[transition-state theory on rev-vdW-DF2//r²SCAN+rVV10] Si(100)-(2×1), with one H on each dimer atom, reaction Si-H* + Ru(chd)(CO)3 → Si-Ru(CO)3(chd·H)* (Ru(chd)(CO)3 = tricarbonyl(1,3-cyclohexadiene)ruthenium), 1.18 nm² cell, gas at 10 Pa (remark: this method missed its lab check on sticking probabilities; the product can fall back, so it assumes a further step that takes 1 s; the saddle may be that of another motion; with estimated vibrations): log10 of net reaction events per site per second at 150 °C, disregarding competing reactions = -12.0, log10 of net reaction events per site per second at 250 °C, disregarding competing reactions = -12.3, log10 of net reaction events per site per second at 350 °C, disregarding competing reactions = -12.4, log10 of net reaction events per site per second at 450 °C, disregarding competing reactions = -12.5
[transition-state theory on HSE06-D3(BJ)//r²SCAN+rVV10] a-HfO2 slab with 6.7 surface OH per nm², reaction HfCl4 → HfCl3* + Cl* at a full inhibitor layer of (dimethylamino)trimethylsilane (bound by SiMe3(NMe2) + H* → SiC3H9* + C2H7N; 2.5 per nm²), less one molecule per cell,, A = 1.19 nm², P = 10 Pa (remark: not checked against measurements; an unconfirmed saddle; in the adsorbed product the ligand only bridges to the surface; one patch of a glass that a learned potential made; the product can fall back, so it assumes a further step that takes 1 s; with estimated vibrations): log10 of net reaction events per site per second at 150 °C, disregarding competing reactions = -4.0, log10 of net reaction events per site per second at 250 °C, disregarding competing reactions = -3.0, log10 of net reaction events per site per second at 350 °C, disregarding competing reactions = -2.4
[transition-state theory on optB88-vdW//r²SCAN+rVV10] Cu(111) (clean surface), reaction Ru(EtCp)2 → C14H17Ru* + H* (by C-H scission; Ru(EtCp)2 = bis(ethylcyclopentadienyl)ruthenium) at a full inhibitor layer of hexanethiol (bound by HexSH → C6H13S* + ½ H2; 6.1 per nm²), less one molecule per cell,, A = 1.48 nm², P = 10 Pa (remark: not checked against measurements; a higher saddle may lie on the way; an unconfirmed saddle; assumes that the H is carried off; the inhibitors move aside, over an unknown barrier; with estimated vibrations): log10 of net reaction events per site per second at 150 °C, disregarding competing reactions = -26.2, log10 of net reaction events per site per second at 250 °C, disregarding competing reactions = -21.3, log10 of net reaction events per site per second at 350 °C, disregarding competing reactions = -17.9
[transition-state theory on HSE06-D3(BJ)//r²SCAN+rVV10] amorphous Si3N4 with 4.3×10¹⁴ cm⁻² NH2 and 4.3×10¹⁴ cm⁻² NH, reaction N-H* + Hf(NO3)4 → N-Hf(NO3)3* + HNO3 at a full inhibitor layer of acetic acid (bound by AcOH + NH2* → C2H3O2* + NH3; 4.3 per nm²), less one molecule per cell,, A = 1.16 nm², P = 10 Pa (remark: not checked against measurements; its edge-sharing tetrahedra may be unusually reactive; one patch of a glass that a learned potential made; the slab has a lower form; with estimated vibrations): log10 of net reaction events per site per second at 150 °C, disregarding competing reactions = -5.8, log10 of net reaction events per site per second at 250 °C, disregarding competing reactions = -5.4, log10 of net reaction events per site per second at 350 °C, disregarding competing reactions = -5.1
[transition-state theory on optB88-vdW//r²SCAN+rVV10] a-Al2O3 slab with 7.2 surface OH per nm², reaction OH* + benzotriazole → C6H4N3* + H2O, A = 1.11 nm², P = 10 Pa (remark: r2SCAN+rVV10 missed its lab check on sticking probabilities; a higher saddle may lie on the way; includes a surface proton's move; one patch of a glass that a learned potential made; other bonds change too; the slab has a lower form): log10 of net reaction events per site per second at 150 °C, disregarding competing reactions = 0.7, log10 of net reaction events per site per second at 250 °C, disregarding competing reactions = 3.2, log10 of net reaction events per site per second at 350 °C, disregarding competing reactions = 3.2, log10 of net reaction events per site per second at 450 °C, disregarding competing reactions = 3.0
[transition-state theory on rev-vdW-DF2//r²SCAN+rVV10] a-SiO2 slab with 4.1 surface OH per nm², reaction [C2H3O2]* + Ru(EtCp)2 → EtCp* + [C2H3O2]Ru(EtCp) (Ru(EtCp)2 = bis(ethylcyclopentadienyl)ruthenium) at a full inhibitor layer of acetic acid (bound by AcOH + OH* → C2H3O2* + H2O; 3.4 per nm²), less one molecule per cell,, A = 1.45 nm², P = 10 Pa (remark: not checked against measurements; from a constrained structure, not a true saddle; one patch of a glass that a learned potential made; the slab has a lower form; with estimated vibrations): log10 of net reaction events per site per second at 150 °C, disregarding competing reactions = -31.4, log10 of net reaction events per site per second at 250 °C, disregarding competing reactions = -26.0, log10 of net reaction events per site per second at 350 °C, disregarding competing reactions = -22.3
[transition-state theory on rev-vdW-DF2//r²SCAN+rVV10] Ru(0001) (clean surface), reaction Ru(tmm)(CO)3 → Ru(tmm)(CO)2* + CO* (Ru(tmm)(CO)3 = tricarbonyl(trimethylenemethane)ruthenium) at a full inhibitor layer of 1-hexyne (bound by BuCCH → C6H9* + ½ H2; 6.3 per nm²), A = 1.57 nm², P = 10 Pa (remark: not checked against measurements; from a constrained structure, not a true saddle; the final products' energy is unknown; with estimated vibrations): log10 of net reaction events per site per second at 150 °C, disregarding competing reactions = -95.2, log10 of net reaction events per site per second at 250 °C, disregarding competing reactions = -77.3, log10 of net reaction events per site per second at 350 °C, disregarding competing reactions = -65.0
[transition-state theory on optB88-vdW//r²SCAN+rVV10] hydroxylated monoclinic ZrO2 (-111) surface with a bridging OH density of 4.5 nm⁻², reaction [C4H9S]* + MoCl5 → Cl* + [C4H9S]MoCl4 at a full inhibitor layer of butanethiol (bound by BuSH + OH* → C4H9S* + H2O; 3.0 per nm²), A = 1.33 nm², P = 10 Pa (remark: not checked against measurements; in the adsorbed product the ligand only bridges to the surface; no saddle was found; the products lie above the transition state; with estimated vibrations): log10 of net reaction events per site per second at 250 °C, disregarding competing reactions = -0.4, log10 of net reaction events per site per second at 400 °C, disregarding competing reactions = 3.8, log10 of net reaction events per site per second at 550 °C, disregarding competing reactions = 4.0
[transition-state theory on r²SCAN+rVV10] bare (001) face of TiSi2 in the C54 structure (Strukturbericht notation), reaction Hf(NMe2)4 → Hf(NMe2)3* + NMe2* (Hf(NMe2)4 = tetrakis(dimethylamido)hafnium) at a full inhibitor layer of (dimethylamino)trimethylsilane (bound by SiMe3(NMe2) → SiC3H9* + C2H6N*; 1.3 per nm²), less one molecule per cell,, A = 1.57 nm², P = 10 Pa (remark: not checked against measurements; the product can fall back, so it assumes a further step that takes 1 s; the slab has a lower form; with estimated vibrations): log10 of net reaction events per site per second at 150 °C, disregarding competing reactions = 2.0, log10 of net reaction events per site per second at 250 °C, disregarding competing reactions = 1.9, log10 of net reaction events per site per second at 350 °C, disregarding competing reactions = 1.8
[transition-state theory on r²SCAN+rVV10] clean TiN(100), reaction [C4H9S]* + W(CO)6 → [C4H9S]W(CO)5* + CO at a full inhibitor layer of butanethiol (bound by BuSH → C4H9S* + ½ H2; 5.6 per nm²), A = 1.78 nm², P = 10 Pa (remark: not checked against measurements; from a constrained structure, not a true saddle; its electronic state is in doubt; the final products' energy is unknown; the reference layer relaxed to a lower form; with estimated vibrations): log10 of net reaction events per site per second at 150 °C, disregarding competing reactions = -58.4, log10 of net reaction events per site per second at 250 °C, disregarding competing reactions = -47.6, log10 of net reaction events per site per second at 350 °C, disregarding competing reactions = -40.3
[transition-state theory on r²SCAN+rVV10] a-TiO2 slab with 4.1 surface OH per nm², reaction O-H* + TiCl4 → O-TiCl3* + HCl at a full inhibitor layer of aniline (bound by aniline + OH* → C6H6N* + H2O; 2.7 per nm²), A = 1.46 nm², P = 10 Pa (remark: not checked against measurements; one patch of a glass that a learned potential made; with estimated vibrations): log10 of net reaction events per site per second at 150 °C, disregarding competing reactions = 1.7, log10 of net reaction events per site per second at 250 °C, disregarding competing reactions = 3.9, log10 of net reaction events per site per second at 350 °C, disregarding competing reactions = 4.2
[transition-state theory on r²SCAN+rVV10] amorphous WO3 with 4.1 OH/nm² (model of the native oxide on W), reaction MoCp2H2 → MoH(C5H5)2* + H* (MoCp2H2 = bis(cyclopentadienyl)dihydridomolybdenum), A = 1.46 nm², P = 10 Pa (remark: this method missed its lab check on sticking probabilities; a higher saddle may lie on the way; an unconfirmed saddle; one patch of a glass that a learned potential made; the product can fall back, so it assumes a further step that takes 1 s; with estimated vibrations): log10 of net reaction events per site per second at 150 °C, disregarding competing reactions = -9.0, log10 of net reaction events per site per second at 250 °C, disregarding competing reactions = -9.2, log10 of net reaction events per site per second at 350 °C, disregarding competing reactions = -10.0, log10 of net reaction events per site per second at 450 °C, disregarding competing reactions = -10.6
[transition-state theory on rev-vdW-DF2//r²SCAN+rVV10] W(110) (clean surface), reaction HfCl4 → HfCl3* + Cl* at a full inhibitor layer of butyltrihydroxysilane (bound by Si(nBu)(OH)3 → SiC4H11O3* + ½ H2; 5.4 per nm²), less one molecule per cell,, A = 1.48 nm², P = 10 Pa (remark: not checked against measurements; from a constrained structure, not a true saddle; the final products' energy is unknown; the inhibitors move aside, over an unknown barrier; the reference layer relaxed to a lower form; the top may be a constrained point on the way into the layer; with estimated vibrations): log10 of net reaction events per site per second at 150 °C, disregarding competing reactions = -25.0, log10 of net reaction events per site per second at 250 °C, disregarding competing reactions = -20.4, log10 of net reaction events per site per second at 350 °C, disregarding competing reactions = -17.3
[transition-state theory on rev-vdW-DF2//r²SCAN+rVV10] wurtzite CoO(0001) with 5.7 bridging OH per nm² (a model of native cobalt oxide), reaction [C4H9S]* + HfCl4 → Cl* + [C4H9S]HfCl3 at a full inhibitor layer of butanethiol (bound by BuSH + OH* → C4H9S* + H2O; 5.7 per nm²), less one molecule per cell,, A = 1.40 nm², P = 10 Pa (remark: not checked against measurements; from a constrained structure, not a true saddle; the constraint may raise the top; the products lie above the transition state; this method nearly closes the oxide's gap; with estimated vibrations): log10 of net reaction events per site per second at 150 °C, disregarding competing reactions = -9.9, log10 of net reaction events per site per second at 250 °C, disregarding competing reactions = -8.0, log10 of net reaction events per site per second at 350 °C, disregarding competing reactions = -6.6
[transition-state theory on r²SCAN+rVV10] Co(0001) (clean surface), reaction MoCl5 → MoCl4* + Cl* at a full inhibitor layer of 3-hexyne (bound by hexyne → C6H9* + ½ H2; 3.4 per nm²), A = 1.47 nm², P = 10 Pa (remark: not checked against measurements; a product has no bond to the surface, and might desorb; each molecule is taken to wait as the bound ion; from a constrained structure, not a true saddle; the adsorbed precursor is ionized, so this holds only at about one per cell; the product can fall back, so it assumes a further step that takes 1 s; with estimated vibrations): log10 of net reaction events per site per second at 250 °C, disregarding competing reactions = 0.5, log10 of net reaction events per site per second at 400 °C, disregarding competing reactions = -0.3, log10 of net reaction events per site per second at 550 °C, disregarding competing reactions = -2.6
[transition-state theory on optB88-vdW//r²SCAN+rVV10] a-Ta2O5 slab with 4.7 surface OH per nm², reaction Ru(EtCp)(NC4H4) → RuC11H13N(H)* (in which the surface's O-H bond parts, with what it took from the surface in brackets; Ru(EtCp)(NC4H4) = (ethylcyclopentadienyl)(pyrrolyl)ruthenium), A = 1.27 nm², P = 10 Pa (remark: r2SCAN+rVV10 missed its lab check on sticking probabilities; no saddle was found; one patch of a glass that a learned potential made; the path is probably at a poor site; the product can fall back, so it assumes a further step that takes 1 s; the slab has a lower form): log10 of net reaction events per site per second at 150 °C, disregarding competing reactions = -2.7, log10 of net reaction events per site per second at 250 °C, disregarding competing reactions = -2.3, log10 of net reaction events per site per second at 350 °C, disregarding competing reactions = -2.1, log10 of net reaction events per site per second at 450 °C, disregarding competing reactions = -2.6
[transition-state theory on r²SCAN+rVV10] amorphous MoO3 surface bearing 4.1 OH groups per square nanometer, a model of the native oxide on Mo metal, reaction O-H* + Hf(NMe2)4 → O-Hf(NMe2)3* + HNMe2 (Hf(NMe2)4 = tetrakis(dimethylamido)hafnium) at a full inhibitor layer of acetic acid (bound by AcOH + OH* → C2H3O2* + H2O; 4.1 per nm²), less one molecule per cell,, A = 1.46 nm², P = 10 Pa (remark: not checked against measurements; a structure isn't fully relaxed; from a constrained structure, not a true saddle; its electronic state is in doubt; one patch of a glass that a learned potential made; the reference layer relaxed to a lower form; the true top may be higher; with estimated vibrations): log10 of net reaction events per site per second at 150 °C, disregarding competing reactions = 4.1, log10 of net reaction events per site per second at 250 °C, disregarding competing reactions = 4.1, log10 of net reaction events per site per second at 350 °C, disregarding competing reactions = 4.0
[transition-state theory on optB88-vdW//r²SCAN+rVV10] H-terminated Si0.5Ge0.5(100)-(2×1) (one H per dimer atom), reaction GeH4 → GeH3* + H* (opening one of the surface's Si-Ge bonds), A = 1.22 nm², P = 10 Pa (remark: r2SCAN+rVV10 missed its lab check on sticking probabilities; one random arrangement of the alloy; with estimated vibrations): log10 of net reaction events per site per second at 150 °C, disregarding competing reactions = -17.2, log10 of net reaction events per site per second at 250 °C, disregarding competing reactions = -13.4, log10 of net reaction events per site per second at 350 °C, disregarding competing reactions = -10.8, log10 of net reaction events per site per second at 450 °C, disregarding competing reactions = -9.0